Computed values

Within DFT-r2SCAN, interstitial Cl (Cl_i) diffusion in titanium disilicide (TiSi2) [Cmcm] (Cl replacing and ejecting Si, highest-energy saddle for (010) in-plane diffusion, first shell 4 Si + 1 Ti, host Si atoms displaced from lattice sites) is found to have a lower vibrational energy ħω of Cl perpendicular to the migration path (host atoms fixed) of 19 meV and an upper local-mode energy ħω_⊥ of chlorine transverse to the path (frozen host) of 49 meV. Cl trapped at a vacancy of N in Ti2CN [I41/amd] (Cl next to 6 Ti and 8 C and 4 N) was studied in DFT-r2SCAN, where its ħω_min of the three Cl normal modes (frozen host) equals 43 meV, its Cl vibrational energy ħω (middle of three modes, frozen host lattice) equals 43 meV and its highest vibrational mode energy ħω of Cl (host atoms fixed) equals 45 meV. Within DFT-r2SCAN, the Cl_i defect in vanadium (V) [Im-3m] (ground-state configuration, Cl adjacent to 6 V) (remark: run without spin, though r2SCAN would give the crystal moments) is found to have a ħω_min of the three Cl normal modes (frozen host) of 45 meV, a Cl vibrational energy ħω (middle of three modes, frozen host lattice) of 45 meV and a highest vibrational mode energy ħω of Cl (host atoms fixed) of 59 meV.